DFT results

1. adsorbed manganese cluster of 4 atoms on single-layer WS2, most stable structure located, not reacted with the substrate: rev-vdW-DF2 (remark: the same calculation in r2SCAN+rVV10 missed its lab check; rests on an intact structure that is metastable against reacting with the surface) dissociation energy into adsorbed 2-atom and 2-atom clusters 2.52 eV